Q: What does DFT-r2SCAN give for TcP2O7 (C2/c)?
A: The site magnetic moment (max.) is 1.70 μ_B, the magnetization is 0.00 T and the energy by which FM order is favored over the best competing order is -27 meV per magnetic atom.

Task: estimate the DFT-r2SCAN result for Gd2OCl4 (P21/m).
Answer: site magnetic moment (max.) 6.88 μ_B, magnetization 0.00 T and energy by which FM order is favored over the best competing order -2 meV per magnetic atom